Computed values

## As₃Ga₄InP₂ (space group I4̄m2), neutral P-on-Ga antisite defect (next to 4 As), 50-atom supercell
r2SCAN results
average outward movement of the atoms coordinating the defect site: 0.059 angstrom
maximum displacement of a host atom from its unrelaxed position: 0.074 angstrom

## AgGa₂Nb (space group P4/mmm), substitutional Ge on the Ga site, site fraction 1/16
r2SCAN+rVV10 results
average DOS within approximately ±0.4 eV of the Fermi level: 0.302 states/eV per atom

## MnFeAl2 (space group I-4m2)
PBEsol results
remark: without LO-TO splitting
top zone-centre optical mode: 389 cm^-1

## CoNi, (001) film, about 8 Å thick ({10-11} on the underlying hexagonal axes)
PBEsol results
net magnetic moment μ: 1.19 μB/atom

## AgCuGa₂Se₃Te (space group P1)
r2SCAN results
bulk modulus B_0: 59 GPa

## Mo₂S₈TaTi (space group P6̄m2), neutral S-on-Mo antisite defect, vs. pure elements, 36 atoms/cell
BEEF-vdW results
remark: doubtful: it includes the strain energy of another functional's geometry
formation energy E_f: 5.38 eV

## (100)-oriented BCo₂GeY surface (space group I4mm), 5.6-Å-thick slab
vdW-DF3-opt1 results
average DOS within approximately ±0.2 eV of the Fermi level: 0.792 states/eV per atom

## (111)-oriented AuCu3-type In₃Yb surface, 7.9-Å-thick slab
r2SCAN+SOC results
WF: 3.80 eV

## orthorhombic Cu2GeSe3 (space group Imm2), Li substituting for Ge, 1 in 5
HSE06 results
average DOS within approximately ±0.4 eV of the Fermi level: 0.286 states/eV per atom

## MoSn4S10 (space group C2/m), sheet, 2 layers
HISS results
valence band maximum below the vacuum level: 7.18 eV

## V4ZnC2S (space group P-6m2)
r2SCAN results
average DOS within approximately ±0.2 eV of the Fermi level: 0.668 states/eV per atom

## BaZn3Ga4 (space group P4/mmm), neutral Ga vacancy, 32-atom cell, from the pure elements
PET-MAD-S 1.6 (machine-learned potential) results
formation energy E_f: 1.13 eV

## CeRuSn (space group C2/m)
r2SCAN results
V/N: 22.9 Å^3/atom

## HgPb₅Te₆ (space group C2/m)
PBEsol results
unit-cell parameter a: 7.769 angstrom
unit cell dimension b: 13.60 angstrom
c lattice constant: 7.828 angstrom

## MnNiRh₄Se₁₂ (space group P1̄)
HLE17 results
remark: doubtful
net magnetic moment μ: 0.11 μB/atom

## cubic BaZrO3 (space group Pm-3m), Mg substituting for Ba, 1 in 8
BEEF-vdW results
remark: doubtful: it includes the strain energy of another functional's geometry
substitutional energy: 2.65 eV

## L12 Ni₃Si, substitutional Au on the Si site, site fraction 1/8
PBEsol results
average DOS within approximately ±0.4 eV of the Fermi level: 0.885 states/eV per atom

## Bi2TeSeS (space group C2/m)
r2SCAN+D3(BJ) results
m_e*: 0.13 m₀

## Ba₄Ca₃Sr (space group P4/mmm), substitutional Na on the Sr site, site fraction 1/4
r2SCAN+SOC results
average DOS within approximately ±0.4 eV of the Fermi level: 1.502 states/eV per atom

## MgS₄Se₄Zn₇ (space group P3m1), substitutional I on the Se site (site 3 of 4), with 8.33% iodine
r2SCAN+rVV10 results
calculated largest gap near E_F: 1.980 eV
calculated gap between the highest occupied and lowest unoccupied levels: 0.000 eV

## Al₃Ir₂La (space group P6/mmm)
HSE06 results
average DOS within approximately ±0.4 eV of the Fermi level: 0.364 states/eV per atom

## CuIn₃Ni (space group P3m1), neutral missing In atom (next to 3 Cu, 6 In and 2 Ni), 30-atom supercell
HSE06 results
remark: doubtful
average DOS within approximately ±0.4 eV of the Fermi level: 0.247 states/eV per atom

## Cu₂GeS₃ (space group Imm2), substitutional B on the Ge site, site fraction 1/5
PBEsol results
substitutional energy: 0.00 eV

## CaSn₂Y (space group P4/mmm)
mTASK results
average DOS within approximately ±0.4 eV of the Fermi level: 0.449 states/eV per atom

## Cs5CuSb2 (space group R-3m), (11-20) surface, 9.5 Å film
HSE06 results
⟨d_NN⟩: 3.201 angstrom
film thickness (nucleus to nucleus): 7.395 angstrom
shortest interatomic distance: 2.519 angstrom

## Ag₂AuCu₃I₈ (space group C2)
HSE06 results
average DOS within approximately ±0.4 eV of the Fermi level: 0.544 states/eV per atom

## (100)-oriented BFeY surface (space group P4/nmm), 12.3-Å-thick slab
r2SCAN results
remark: doubtful
calculated VBM–CBM gap: 0.00 eV

## BaPdGe (space group P213)
HSE06 results
calculated VBM–CBM gap: 0.00 eV

## LaCoPdP2, (110) film, about 8 Å thick ({100} on the underlying tetragonal axes)
HSE06 results
average DOS within approximately ±0.2 eV of the Fermi level: 0.421 states/eV per atom

## FeNiTi₄, slab cut parallel to the (110) plane, thickness ~8 Å, Cr replacing the outermost Fe atoms
r2SCAN results
average DOS within approximately ±0.2 eV of the Fermi level: 1.076 states/eV per atom

## (112̄0)-oriented Na₂O₆TeZr surface (space group R3̄), 8.3-Å-thick slab
r2SCAN results
electron affinity: 4.43 eV

## N₈TiZr₇ (space group P4/mmm), neutral missing Zr atom (site 2 of 3), 32-atom supercell
LDA results
average DOS within approximately ±0.4 eV of the Fermi level: 0.348 states/eV per atom